{"formula": "Be2Cd2SnPb3As8", "sg": "C2, No. 5", "xc": "hybrid DFT (HSE06)", "density of states N(E) averaged over approximately EF ± 0.4 eV [states/eV per atom]": 0.054}
{"formula": "Ca2Ni3As4", "sg": "P4mm", "case": "P substituting for As (5-fold site), 1 in 16", "xc": "PBEsol+DMFT", "largest local d moment surviving at long times in the paramagnet [μ_B]": 0.092, "maximum short-time (τ = 0) d-shell moment [μ_B]": 0.993}
{"formula": "Ba2O (barium oxide)", "sg": "P4/nmm, No. 129", "case": "(100)-oriented surface, 10.1 Å film", "xc": "DFT (r2SCAN)", "electron work function [eV]": 2.13}
{"formula": "TiV2N (titanium vanadium nitride)", "sg": "P4/nmm, No. 129", "case": "(100)-oriented surface, 9.0 Å film", "xc": "hybrid DFT (HSE06)", "remark": "doubtful: it includes the strain energy of another functional's geometry", "E_surf [J/m^2]": 2.86}
{"formula": "Sr-La-Ag compound SrLa5Ag6", "sg": "Cmmm, No. 65", "case": "(100)-oriented surface, 8.0 Å film", "xc": "WC", "remark": "doubtful: it includes the strain energy of another functional's geometry", "E_surf [J/m^2]": 0.95}
{"formula": "monoclinic Nb6C5", "case": "lead dopant on a niobium site (site 2 of 2), 1 in 18", "xc": "DFT (r2SCAN)", "substitution energy [eV]": 6.87}
{"formula": "BaIn4Sb2 (barium indium antimonide)", "sg": "C2/m, No. 12", "xc": "PET-MAD-S 1.6 (machine-learned potential)", "lowest optical phonon frequency at Γ (imaginary shown as negative) [cm-1]": 26.42}
{"formula": "Zr4AlN2", "sg": "Cmcm", "case": "neutral Zr vacancy (3-fold site), 28-atom cell, from the pure elements", "xc": "r2SCAN+D3(BJ)-ATM", "formation energy [eV]": 2.76}
{"formula": "Ca3Cu7Ga2", "sg": "C2/m", "xc": "SOGGA", "density of states N(E) averaged over approximately EF ± 0.4 eV [states/eV per atom]": 0.463}
{"formula": "Ga3SeS2", "case": "sheet", "xc": "hybrid DFT (HSE06)", "calculated maximum gap around the Fermi energy [eV]": 3.128, "calculated energy of the lowest unoccupied state relative to the highest occupied state [eV]": 3.128}
{"formula": "NaAuO2", "sg": "Cmcm", "xc": "optB88-vdW", "calculated maximum gap around the Fermi energy [eV]": 1.077, "calculated energy of the lowest unoccupied state relative to the highest occupied state [eV]": 1.077}
{"formula": "Ba2ThCu2S5", "sg": "C2/m", "case": "(010) surface, 6.1 Å film", "xc": "DFT (r2SCAN)", "E_surf [J/m^2]": 0.91}
{"formula": "Ag3ScAl2O6 (silver scandium aluminum oxide)", "sg": "C2/m, No. 12", "xc": "DFT-LDA", "electron effective mass [mₑ]": 0.52}
{"formula": "RbCuO", "sg": "I4/mmm", "case": "Zn substituting for Cu, 1 in 12", "xc": "DFT (PBEsol)", "substitution energy [eV]": 0.60}
{"formula": "CsInBr2", "sg": "C2/c", "case": "neutral Br vacancy, 32-atom cell, from the pure elements", "xc": "hybrid DFT (HSE06)", "remark": "doubtful: it includes the strain energy of another functional's geometry", "formation energy [eV]": 3.20}
{"formula": "U2RhC2 (uranium rhodium carbide)", "sg": "I4/mmm, No. 139", "xc": "optB86b-vdW", "magnetic moment per atom [Bohr magnetons per atom]": 0.33}